Simulation summary

ZrCo<sub>5</sub> (F-43m, cubic) by EAM (force field) (remark: without LO-TO splitting) => highest phonon wavenumber at q = 0 (without LO–TO splitting) 447 1/cm
Sr2PtCoSi2 (P-4m2) by optB88-vdW (remark: doubtful: it relaxed to a cell whose proportions differ from the given one's by over 8%; without LO-TO splitting) => highest phonon wavenumber at q = 0 (without LO–TO splitting) 353 1/cm
Hf<sub>8</sub>Ru<sub>3</sub>Pd (P4/mmm, tetragonal) by DFT (PBEsol) (remark: without LO-TO splitting) => highest phonon wavenumber at q = 0 (without LO–TO splitting) 180 1/cm
TiMnCo<sub>2</sub> (P4/mmm, tetragonal) by DFT (PBEsol) (remark: without LO-TO splitting) => highest phonon wavenumber at q = 0 (without LO–TO splitting) 304 1/cm
SrCdSSe (R3m, rhombohedral) by r2SCAN meta-GGA (remark: without LO-TO splitting) => highest phonon wavenumber at q = 0 (without LO–TO splitting) 223 1/cm
DyCu2Ga2 (I4/mmm) by PET-OMat-S (machine-learned potential) (remark: without LO-TO splitting) => highest phonon wavenumber at q = 0 (without LO–TO splitting) 229 1/cm
Cd<sub>4</sub>Sn<sub>4</sub>S<sub>2</sub>Te<sub>5</sub>Se (P2/m, monoclinic) by PET-OMat-S (machine-learned potential) (remark: without LO-TO splitting) => highest phonon wavenumber at q = 0 (without LO–TO splitting) 167 1/cm
Y2Si2Se7 (C2/m) by DFT (PBEsol) (remark: without LO-TO splitting) => highest phonon wavenumber at q = 0 (without LO–TO splitting) 422 1/cm
Ba4MgIn3 (R-3m) by DFT (PBEsol) (remark: without LO-TO splitting) => highest phonon wavenumber at q = 0 (without LO–TO splitting) 145 1/cm
TiNbPt<sub>14</sub> (P-1, triclinic) by DFT (PBEsol) (remark: without LO-TO splitting) => highest phonon wavenumber at q = 0 (without LO–TO splitting) 227 1/cm
ZrV<sub>2</sub>N (Cmmm, orthorhombic) by r2SCAN meta-GGA (remark: without LO-TO splitting) => highest phonon wavenumber at q = 0 (without LO–TO splitting) 624 1/cm
WPt<sub>4</sub>Ag<sub>3</sub> (I4/mmm, tetragonal) by PET-OMat-S (machine-learned potential) (remark: without LO-TO splitting) => highest phonon wavenumber at q = 0 (without LO–TO splitting) 203 1/cm